Simulation summary

Task: estimate the LDA+U+SOC result for Cr2O (Pbcn) (with the lattice vectors of Cr2N).
Answer: electronic density of states near the Fermi level (within about 0.4 eV) 1.090 states/eV per atom

Q: What does HSEsol give for CsIF6 (R-3m)?
A: The theoretical band-gap energy is 5.16 eV.

Q: What does PBEsol give for B2 TiCo (Pm-3m)?
A: The net magnetic moment μ is 0.34 Bohr magnetons per atom.

Q: What does r²SCAN give for MgLaFe2Sb2 (P-3m1) (remark: doubtful)?
A: The enthalpy of formation is -0.34 eV per atom.

Task: estimate the PET-OMat-S (machine-learned potential) result for Ti2CoZn (P4/mmm).
Answer: enthalpy of formation -0.28 eV per atom

Q: What does PBEsol give for La2PdCuO6 (R-3) (+3% biaxial strain in the (0001) plane)?
A: The volume is 12.4 A^3/atom.

Task: estimate the r²SCAN result for Pd4In2SnSb (Pm).
Answer: electronic density of states near the Fermi level (within about 0.2 eV) 0.278 states/eV per atom

Q: What does optPBE-vdW give for ordered TiW0.5Mo0.5Co4 (P3m1) (+1.8% [0001]/[1-100] shear strain)?
A: The electronic density of states near the Fermi level (within about 0.4 eV) is 1.495 states/eV per atom, the degree of spin polarisation around EF is -17.87 % and the largest on-site spin moment is 1.037 μB.

Q: What does PBEsol give for Al4N2AsSb (P-4m2)?
A: The enthalpy of formation is -0.48 eV per atom.

Task: estimate the r²SCAN result for RuPt2AgCu4 (R-3m).
Answer: enthalpy of formation 0.05 eV per atom

Q: What does HSE06 give for Cs2CuMnI5Cl (Fmm2) (spins parallel)?
A: The largest on-site spin moment is 4.199 μB.

Task: estimate the LDA result for NiZrGeAs (P4/nmm) (+2.25% [110]/[001] shear strain).
Answer: theoretical band-gap energy 0.00 eV

Task: estimate the PET-OMat-S (machine-learned potential) result for InSnO3 (P-31m).
Answer: volume 17.8 A^3/atom

Task: estimate the GFN1-xTB (tight binding) result for Ti2WS2Se4 (P3m1) (remark: doubtful: it relaxed to a cell whose proportions differ from the given one's by over 8%; without LO-TO splitting).
Answer: highest phonon wavenumber at q = 0 (without LO–TO splitting) 422 cm^-1

Task: estimate the PBEsol result for Pb4SnS3Se2 (I4/mmm).
Answer: wavenumber of the lowest-lying optical phonon at the Brillouin zone centre (negative if imaginary) -75.86 cm^-1

Q: What does MEAM (force field) give for FeCoNi3 (R3m) (pressurized to 16 GPa)?
A: The volume is 10.4 A^3/atom.